Computed values

* Mg2AsN3 (Cmc2_1), (100) surface: DFT (r2SCAN) ionization energy 4.50 eV
* FeSi5O12 (P2): r2SCAN+U shear modulus 32 GPa, Young's modulus 73 GPa
* SbS (C2/c): r2SCAN+rVV10 bulk modulus 13 GPa
* Zr5PtSb3 (P6_3/mcm): DFT (r2SCAN) shear modulus 68 GPa, Young's modulus 173 GPa